compound & space group & method & heat capacity per unit mass at constant volume and 298 K [J/(g K)] \\
\hline
NaY(CO3)F2 & Pnma & r2SCAN & 0.692 \\
ordered Mg$_{0.5}$Cd$_{0.5}$S & I4$_1$/amd & r2SCAN & 0.463 \\